SiH₂CH₃* on Si-terminated Mo₃Si(110) precovered with 17.7 Si*/nm², 1.35 nm² cell by RPBE//rev-vdW-DF2 (remark: the same calculation in rev-vdW-DF2 missed its lab check on clean surfaces; the search may have missed a lower arrangement of the layer) → reaction energy to form it from the gases CH₄, SiH₄ and H₂ 0.20 eV, ΔE_ads relative to the clean surface (positive = weaker adsorption) 0.60 eV
CH₃N adsorbed on the ScSi (010) face terminated by scandium and silicon (c axis shortest, b axis longest) by rev-vdW-DF2 (remark: this method missed its lab check) → reaction energy to form it from the gases CH₄, NH₃ and H₂ 0.49 eV
AlCp adsorbed on Al-terminated D023-ZrAl3(110) by optB88-vdW//rev-vdW-DF2 (remark: the same calculation in rev-vdW-DF2 missed its lab check) → formation energy (against AlCp(g)) -1.70 eV, formation energy relative to Al(s), CH₄(g) and H₂(g) 4.89 eV
In on Si's site near the interface of amorphous SiO2 on amorphous InGaZnO4 (model 2), 0.3 Å into the amorphous SiO2 from interface 1, at a site bonded to 4 O, Fermi level at the VBM of amorphous InGaZnO4, against tetragonal In and Si by HSE06 (remark: one site in one model; includes a wider rearrangement of the stack; not converged with the cell's size; a hybrid's energy for a metal is a doubtful reference; not checked against measurements) → ΔE_f, charge state +1 5.99 eV
atomic H adsorbed on Ni-terminated δ-Ni₂Si(100) (axes b < a < c) precovered with 5.7 I per nm², 1.05 nm² cell by RPBE//rev-vdW-DF2 (remark: the same calculation in rev-vdW-DF2 missed its lab check on clean surfaces) → energy of formation from H₂(g) 0.05 eV, ΔE_ads relative to the clean surface (positive = weaker adsorption) 0.23 eV
a Ge vacancy near the interface of HfO2/SiO2 on Si0.5Ge0.5(001) strained to Si, 1.7 Å into the Si0.5Ge0.5 from interface 1, the upper (001) face of Si0.5Ge0.5 against SiO2, at a site bonded to 4 Si, Fermi level at the VBM of Si0.5Ge0.5, against Ge by HISS (remark: one site in one model; a nearby site is lower; a lower state of another sort isn't counted; includes a wider rearrangement of the stack; not converged with the cell's size; not checked against measurements) → ΔE_f, charge state -2 4.98 eV
near-interface interstitial H atom in the Al₂O₃-on-Al₀.₂₅Ga₀.₇₅N(0001) stack, 4.6 Å into the amorphous Al2O3 from interface 2, the N face, (000-1), of Al0.25Ga0.75N against Al2O3, bonded to 1 O at charge +1, bonded to 1 Al at charge -1, Fermi level at the VBM of Al0.25Ga0.75N, against H2 molecules by HISS (remark: one site in one model; its depth differs with its charge; not checked against measurements) → ΔE_f, charge state +1 -2.95 eV
N on O's site in amorphous Ga-Zn oxide (Ga:Zn = 2:1), at an O site originally bonded to Ga at 1.82 Å, Ga at 1.95 Å, Zn at 1.98 Å, Fermi level at the conduction band minimum, against ½N2 and ½O2 by HISS (remark: a learned potential made the glass; not checked against measurements, and a related check on crystals missed; one site in one model) → ΔE_f (charge +1) 5.98 eV, ΔE_f (charge -1) 3.26 eV